wurtzite MgSe in P63mc, -1.2% biaxial strain in the (10-10) plane by WC => strain energy per atom 1.434 meV/atom, ⟨σ_∥⟩ (tension positive) -0.721 GPa
ilmenite-type MnNiO3 by optB88-vdW+U => total magnetic moment per atom 0.20 μB/atom [observed: saturation moment per atom 0.152 μB (0 K)]
BaCaAu2Zn2 in P-3m1 by PET-MAD-S 1.6 (machine-learned potential) => ΔH_f -0.62 eV per atom
Mg3Sb2O8 in No. 166 by r²SCAN+rVV10 => cell volume per atom 11.8 Å3/atom